Calculated properties

crystal; case; theory; remark; result
freestanding Hf0.5Zr0.5O2 membrane with (-111) faces and 6 cation layers, derived from the monoclinic P21/c polymorph; Hf and Zr in alternate planes, with 2 H2O taken up on each face, doped with 1 Ge for Hf per 44 Å² cell, dopants in the outermost cation layer at the face with the higher vacuum level before doping; one-shot HSE06 on r²SCAN+rVV10 orbitals and geometries; "not checked against measurements; includes a lasting rearrangement of the host"; reaction energy for Ge doping that consumes rutile GeO2 and yields monoclinic HfO2 0.463 eV per Ge
polar o-phase (Pca21) ZrO2 (111) film with 6 layers of metal ions and vacuum on both sides; polar axis c, with 1 × (OH⁻ added on the positive face and H⁺ added on the negative face), doped with 1 Ge for Zr per 46 Å² cell, dopants in the outermost cation layer at the polarization's positive face; LDA on r²SCAN+rVV10 geometries; not checked against measurements; reaction energy for Ge doping that consumes rutile GeO2 and yields monoclinic ZrO2 0.431 eV per Ge
substrate-free ultrathin film of anatase-type TiO2 (parent space group I41/amd, (101) orientation, 6 cation layers); dopants in the middle layers: 1 Ge for Ti in a bare 2×1 cell of 39 Å²; PBEsol on r²SCAN+rVV10 geometries; not checked against measurements; "solution energy (taking up rutile GeO2 and giving off rutile TiO2) 0.327 eV per Ge; magnitude of the doping-induced change in the vacuum-level step 0.02 eV"
unsupported ultrathin film of rutile-phase SnO2 (P42/mnm) consisting of 6 cation planes parallel to (110); dopants in the middle layers: 1 Ge for Sn in a bare 2×1 cell of 43 Å²; PBEsol on r²SCAN+rVV10 geometries; not checked against measurements; "solution energy (taking up rutile GeO2 and giving off rutile SnO2) 0.457 eV per Ge; magnitude of the doping-induced change in the vacuum-level step 0.07 eV"